First-principles data

Formula; System; Method; Remark; Result
freestanding (112)-oriented tetragonal HfO2 (P42/nmc) thin film with a thickness of 8 cation layers; 3 adsorbed HCl per face per 36 Å² surface unit cell, indices based on a 3.6 × 3.6 × 5.2 Å unit cell; one-shot HSE06 on r²SCAN+rVV10 orbitals and geometries; "this method missed its lab check; it may have no barrier to the lower form; sensitive to the arrangement of H; only metastable; the k-mesh can miss a band edge"; mean bulk-based ionization potential (IP) of the top and bottom surfaces 9.82 eV
unsupported (010) nanosheet comprising 6 cationic layers of orthorhombic Pca21-ZrO2; polar axis along c, 1 O per surface replaced by 2 Cl each, per 27 Å² cell; HSE06 on r²SCAN+rVV10 geometries; "not checked against measurements; the k-mesh can miss a band edge"; "ionisation potential averaged over the two faces 8.47 eV; EA (average of both surfaces) 4.25 eV; calculated E_gap (counting any surface states) 4.22 eV"
isolated slab of 9 cation layers cleaved from bulk rutile TiO2 (P42/mnm) along the (001) plane; unpassivated; r²SCAN+rVV10; "not checked against measurements; the k-mesh can miss a band edge"; "ionisation potential averaged over the two faces 6.10 eV; EA (average of both surfaces) 3.96 eV; calculated E_gap (counting any surface states) 2.15 eV"
a free-standing (-111) film of 6 cation layers cut from monoclinic (P21/c) HfO2; bare, doped with 2 Nd for Hf and 1 O vacancy per 44 Å² cell, dopants in the middle layers; r²SCAN+rVV10; "not checked against measurements; the k-mesh can miss a band edge; 4f levels left out"; "IP (surface with the higher vacuum level) 6.83 eV; ionization potential (IP) at the face with the lower vacuum level 6.39 eV; electron affinity χ on the side with the higher vacuum level 3.18 eV; lower-vacuum-level-side electron affinity 2.75 eV; calculated E_gap (counting any surface states) 3.64 eV"
freestanding (-111)-oriented monoclinic Hf0.5Zr0.5O2 (P21/c) thin film with a thickness of 5 cation layers; alternating Hf/Zr layers, coverage of 1 HCl per 44 Å² surface cell on each side; one-shot HSE06 on r²SCAN+rVV10 orbitals and geometries; "not checked against measurements; sensitive to the arrangement of H; the k-mesh can miss a band edge"; "ionisation potential averaged over the two faces 7.93 eV; EA (average of both surfaces) 2.58 eV; calculated E_gap (counting any surface states) 5.35 eV"
freestanding (101)-oriented tetragonal Hf0.5Zr0.5O2 (P42/nmc) thin film with a thickness of 6 cation layers; indexed on a 3.6 × 3.6 × 5.2 Å cell, Hf and Zr in alternate planes, bare, doped with 1 Sr for Hf and 1 O vacancy per 45 Å² cell, dopants in the second cation layer; one-shot HSE06 on r²SCAN+rVV10 orbitals and geometries; "not checked against measurements; the doped film is only metastable; the k-mesh can miss a band edge"; "dopant-side surface ionization potential 6.93 eV; energy from the valence band maximum to the vacuum level at the far face 7.89 eV; electron affinity χ on the dopant side 1.53 eV; electron affinity of the far surface 2.49 eV; calculated E_gap (counting any surface states) 5.40 eV"
a free-standing (001) film of 6 cation layers cut from θ (C2/m) Al2O3; indexed on a 11.8 × 2.9 × 5.6 Å cell, in-plane lattice relaxed, with areas as cut, bare; one-shot HSE06 on r²SCAN+rVV10 orbitals and geometries; "not checked against measurements; the film left that phase as it relaxed, and what it became depends on the search; the k-mesh can miss a band edge"; "ionisation potential averaged over the two faces 8.09 eV; EA (average of both surfaces) 3.13 eV; calculated E_gap (counting any surface states) 4.95 eV"
substrate-free alpha-Ga2O3 film (R-3c corundum) with (01-12) orientation and 4 layers of cations; indexed with a = 5.0 Å, b = 5.0 Å, c = 13.4 Å, no adsorbates; HSE06 on r²SCAN+rVV10 geometries; "this method missed its lab check; the k-mesh can miss a band edge"; mean bulk-based ionization potential (IP) of the top and bottom surfaces 7.85 eV
isolated slab of 5 cation layers cleaved from bulk rutile GeO2 (P42/mnm) along the (100) plane; unpassivated; r²SCAN+rVV10; "not checked against measurements; the k-mesh can miss a band edge"; "ionisation potential averaged over the two faces 8.80 eV; EA (average of both surfaces) 5.95 eV; calculated E_gap (counting any surface states) 2.84 eV"
a free-standing (101) film of 6 cation layers cut from tetragonal (P42/nmc) Hf0.5Zr0.5O2; indexed on a 3.6 × 3.6 × 5.2 Å cell, Hf and Zr in alternate planes, bare, doped with 1 Si for Hf per 45 Å² cell, dopants in the middle layers; one-shot HSE06 on r²SCAN+rVV10 orbitals and geometries; "not checked against measurements; the k-mesh can miss a band edge"; "IP (surface with the higher vacuum level) 7.93 eV; ionization potential (IP) at the face with the lower vacuum level 7.83 eV; electron affinity χ on the side with the higher vacuum level 2.59 eV; lower-vacuum-level-side electron affinity 2.49 eV; calculated E_gap (counting any surface states) 5.34 eV"
freestanding (101)-oriented tetragonal HfO2 (P42/nmc) thin film with a thickness of 6 cation layers; orientation given for a 3.6 × 3.6 × 5.2 Å bulk cell, uncapped, beryllium doping in the outermost cation plane, 1 Be in place of Hf with 1 oxygen vacancy per 45 Å² cell; r²SCAN+rVV10; "not checked against measurements; the doped film is only metastable; the k-mesh can miss a band edge"; "dopant-side surface ionization potential 6.54 eV; energy from the valence band maximum to the vacuum level at the far face 6.46 eV; electron affinity χ on the dopant side 2.49 eV; electron affinity of the far surface 2.41 eV; calculated E_gap (counting any surface states) 4.05 eV"
free-standing (10-11) film of 3 cation layers cut from hexagonal (P-3m1) La2O3; indexed with a = 3.9 Å, b = 3.9 Å, c = 6.1 Å, no adsorbates; HSE06 on r²SCAN+rVV10 geometries; "not checked against measurements; the film left that phase as it relaxed, and what it became depends on the search; the k-mesh can miss a band edge"; "IP (surface with the higher vacuum level) 3.54 eV; ionization potential (IP) at the face with the lower vacuum level 2.66 eV; electron affinity χ on the side with the higher vacuum level 1.80 eV; lower-vacuum-level-side electron affinity 0.92 eV; calculated E_gap (counting any surface states) 1.74 eV"